[PBEsol] MgPb2SeTe2 (1 1 0) surface (space group I4mm), 6.3 Å film: ionization potential = 4.7 eV
[revPBE] AlGaPSb (11-20) surface (space group P3m1), 6.2 Å film: ionization potential = 5.0 eV
[PBE] Ge2SnTe3 (0 1 0) surface (space group Cm), 6.5 Å film: ionization potential = 4.8 eV
[PBE] PbSe, two-dimensional structure: ionization potential = 4.5 eV